First-principles data

compound, space group, system, functional, remark, result
Ni2TaGa, Fm-3m, r2SCAN structure, r2SCAN meta-GGA, the lattice has imaginary phonons at 295 K in one or more functionals, ballistic conductance per area (across the (001) plane) 0.585 ×10¹⁵ S/m²; ballistic conductance per area (across the (110) plane) 0.608 ×10¹⁵ S/m²; ballistic conductance per area (across the (111) plane) 0.634 ×10¹⁵ S/m²
fragmentation of adsorbed AlH(CH₃)I into AlHI and CH₃ adspecies on Al-terminated Al₃Ta(110), -, -, optB88-vdW//rev-vdW-DF2, the same calculation in rev-vdW-DF2 missed its lab check; the saddle has no imaginary mode on a rigid slab, activation barrier from the adsorbed reactant 0.88 eV; energy of the transition state relative to the gas-phase reactant -1.21 eV